{"compound": "Ge(110)/cubic CdS(110) heterointerface", "method": "r²SCAN+rVV10 with HSE06 band edges", "remark": "this method missed its lab check", "conduction-band edge of Ge above that of CdS [eV]": 0.38, "expt.": "the interface of Ge with CdS: conduction band offset = 0 eV (in size, amorphous Ge on cleaved CdS, photoemission)"}